Calculated properties

compound & space group & system & theory & remark & result \\
\hline
Ga$_3$NAs$_2$ & P3m1 & +0.5% uniaxial strain along [0001] & PBE & - & DOS near E$_F$ (about ±0.2 eV) 0.106 states/eV per atom; energy relative to the unstrained structure 0.196 meV atom⁻¹; applied uniaxial stress (σ > 0 for tension) 0.727 GPa \\
CaHf$_2$Pb$_2$ & P4/nmm & - & PBEsol & - & DOS near E$_F$ (about ±0.2 eV) 1.122 states/eV per atom \\
Ga$_2$NAs & P3m1 & - & PBE & - & DOS near E$_F$ (about ±0.2 eV) 0.147 states/eV per atom \\
Hg$_3$PAs & P$\bar{6}$m2 & - & SCAN & - & DOS near E$_F$ (about ±0.2 eV) 0.279 states/eV per atom \\
CuSnO$_2$ & P4mm & - & r2SCAN & - & DOS near E$_F$ (about ±0.2 eV) 0.341 states/eV per atom; Fermi velocity averaged over the Fermi surface 3.953 10⁵ m/s \\
Pt2Si & I4/mmm & +2.4% biaxial strain in the (110) plane, other dimensions held & RPBE & - & DOS near E$_F$ (about ±0.2 eV) 0.263 states/eV per atom; Fermi velocity averaged over the Fermi surface 10.27 10⁵ m/s \\
ordered Hf$_{0.6}$Zr$_{0.4}$N & R$\bar{3}$m & - & r2SCAN & - & DOS near E$_F$ (about ±0.2 eV) 0.321 states/eV per atom \\
YGaN$_2$ & P4/mmm & - & PBE & doubtful & DOS near E$_F$ (about ±0.2 eV) 0.130 states/eV per atom \\
Zn$_2$Ga$_2$C$_3$ & R3m & - & PBEsol & - & DOS near E$_F$ (about ±0.2 eV) 0.474 states/eV per atom \\
NaNiO2 & P21/c & +1% biaxial strain in the (001) plane & PBEsol & doubtful & DOS near E$_F$ (about ±0.2 eV) 0.204 states/eV per atom; electron spin polarization in an energy window around E$_F$ 94.90 % \\
TaNbCN & P3m1 & -1.2% biaxial strain in the (0001) plane & optB88-vdW & - & DOS near E$_F$ (about ±0.2 eV) 0.578 states/eV per atom \\
Ba$_2$TiRuO$_6$ & P4/mmm & at 4 GPa & PBE & - & DOS near E$_F$ (about ±0.2 eV) 0.372 states/eV per atom; electron spin polarization in an energy window around E$_F$ 17.70 % \\
TiMoAl2 & Pmmm & - & PBEsol & - & DOS near E$_F$ (about ±0.2 eV) 0.562 states/eV per atom; Fermi velocity averaged over the Fermi surface 3.972 10⁵ m/s \\
SnMoSeTe$_3$ & P3m1 & - & LDA & - & DOS near E$_F$ (about ±0.2 eV) 0.365 states/eV per atom \\
AgCu$_2$In & F$\bar{4}$3m & at 8 GPa & WC & - & DOS near E$_F$ (about ±0.2 eV) 0.253 states/eV per atom; Fermi velocity averaged over the Fermi surface 13.26 10⁵ m/s \\
rock-salt SnAs & Fm-3m & - & r2SCAN & - & DOS near E$_F$ (about ±0.2 eV) 0.312 states/eV per atom; Fermi velocity averaged over the Fermi surface 15.01 10⁵ m/s \\
GeSi3C6 & Cm & - & PBE & - & DOS near E$_F$ (about ±0.2 eV) 0.172 states/eV per atom \\
fluorite-type titanium(II) hydride & - & - & PBE & - & DOS near E$_F$ (about ±0.2 eV) 0.586 states/eV per atom; Fermi velocity averaged over the Fermi surface 1.890 10⁵ m/s \\
PbHgSeTe & R3m & at 2 GPa & PBEsol & - & DOS near E$_F$ (about ±0.2 eV) 0.274 states/eV per atom; Fermi velocity averaged over the Fermi surface 6.327 10⁵ m/s \\
NbTe2 & - & sheet, on the lattice of VTe2 & PBEsol & - & DOS near E$_F$ (about ±0.2 eV) 0.736 states/eV per atom \\
Hf4PtSi3 & Pm & +1.5% biaxial strain in the (001) plane & PBEsol & - & DOS near E$_F$ (about ±0.2 eV) 0.593 states/eV per atom \\
Ru$_2$CoNiAl$_4$ & Cmmm & -1% biaxial strain in the (001) plane & PBEsol & - & DOS near E$_F$ (about ±0.2 eV) 0.479 states/eV per atom; energy relative to the unstrained structure 2.802 meV atom⁻¹; half-trace of the in-plane stress tensor (compression negative) -3.524 GPa \\
InBP$_2$ & P$\bar{4}$m2 & +1.5% biaxial strain in the (001) plane & PBEsol & - & DOS near E$_F$ (about ±0.2 eV) 0.088 states/eV per atom; energy relative to the unstrained structure 3.815 meV atom⁻¹; half-trace of the in-plane stress tensor (compression negative) 2.443 GPa \\
VCoNiSi$_6$ & I4mm & +1% biaxial strain in the (001) plane & revTPSS & - & DOS near E$_F$ (about ±0.2 eV) 0.327 states/eV per atom \\